When orthorhombic Cr2O5 (Cmcm, No. 63) is calculated with r²SCAN+U+rVV10, the effective hole mass for density of states calculations is 17 m_0, the effective DOS Nv (T = 300 K) is 1.8e+21 cm^-3 and the separation of the two highest valence bands in the VBM spin channel is 0.03 eV.
We ran r²SCAN+rVV10 on triclinic C12H18Cu4I4N4 (P-1, No. 2) and found that its effective hole mass for density of states calculations is 4.9 m_0, its effective DOS Nv (T = 300 K) is 2.7e+20 cm^-3 and its splitting of the top two valence bands is 0.07 eV.
When AgZrBr6 (C2/m) is calculated with r²SCAN+rVV10, the effective hole mass for density of states calculations is 4.6 m_0, the effective DOS Nv (T = 300 K) is 2.5e+20 cm^-3 and the separation of the two highest valence bands in the VBM spin channel is 0.01 eV.
We ran r²SCAN+rVV10 on monoclinic CrPS4 (C2/m, No. 12) and found that its effective hole mass for density of states calculations is 1.0 m_0, its effective DOS Nv (T = 300 K) is 2.6e+19 cm^-3 and its separation of the two highest valence bands in the VBM spin channel is 0.40 eV.